{"formula": "orthorhombic HfAu3", "sg": "No. 59", "xc": "r2SCAN", "energy of formation [eV/atom]": -0.51}
{"formula": "tetragonal Hg2GeSiP4", "sg": "No. 82", "xc": "r²SCANh", "energy of formation [eV/atom]": -0.08}